Computed values

Within r²SCAN, Sc4Rh8Zn2CdGa (I4/mmm) is found to have a ΔH$_{f}$ of -0.84 eV/atom.
C$_{5}$Cl$_{2}$BrI$_{2}$N (P2$_{1}$/c) was studied in vdW-DF3-opt1, where its ΔH$_{f}$ equals 0.02 eV/atom.
Within GGA-PBEsol, In$_{2}$Au$_{4}$SbBi (Fmmm) is found to have a ΔH$_{f}$ of -0.08 eV/atom.
Ti$_{3}$NbNi$_{2}$ intermetallic (P4/mmm) was studied in PET-OMat-S (machine-learned potential), where its ΔH$_{f}$ equals -0.23 eV/atom.
Within HSE, sodium thallium zinc phosphide (NaTlZn$_{2}$P$_{2}$) (P$\bar{3}$m1) is found to have a ΔH$_{f}$ of -0.29 eV/atom.
Au$_{2}$Ga intermetallic (Fm$\bar{3}$m) was studied in GGA-PBEsol, where its ΔH$_{f}$ equals -0.12 eV/atom.
Within r²SCAN, Ti$_{7}$Ni intermetallic (I4/mmm) is found to have a ΔH$_{f}$ of 0.01 eV/atom.
Within GGA-PBEsol, AgAlKFrCl$_{6}$ (F$\bar{4}$3m) is found to have a ΔH$_{f}$ of -1.53 eV/atom.
Within HSE, Na$_{2}$SiSe$_{3}$ (Cmc2$_{1}$) is found to have a ΔH$_{f}$ of -0.94 eV/atom.
Ti$_{2}$SiWC$_{4}$ (P3m1) was studied in MACE-MPA-0 (machine-learned potential), where its ΔH$_{f}$ equals -0.02 eV/atom.
MoCo intermetallic (R$\bar{3}$m) was studied in PET-OMat-S (machine-learned potential) (remark: not the ground state), where its ΔH$_{f}$ equals 0.26 eV/atom.
Within PET-OMat-S (machine-learned potential), NiAuAg$_{4}$ intermetallic (P4/mmm) is found to have a ΔH$_{f}$ of 0.31 eV/atom.